DFT results

DFT-r2SCAN gives CaCu2Al2 (I4/mmm, #139) an average Bader charge of Ca of 1.41 e, an average Bader charge of Cu of -1.43 e and an average Bader charge of Al of 0.72 e.

DFT-r2SCAN predicts that ScTi2Sn (Cmcm, #63) has an average Bader charge of Sc of 1.47 e and an average Bader charge of Sn of -2.06 e.